DFT results

Task: estimate the PBEsol+D3(BJ) result for cubic AlB3N4 (P-43m) (remark: doubtful: it includes the strain energy of another functional's geometry).
Answer: energy of mixing from BN and AlN in the F-43m structure 299.3 meV/atom

Task: estimate the rev-vdW-DF2 result for tetragonal AlBN2 (P-4m2) (remark: doubtful: the cell and its end members may not have kept one structure).
Answer: energy of mixing from BN and AlN in the F-43m structure 335.6 meV/atom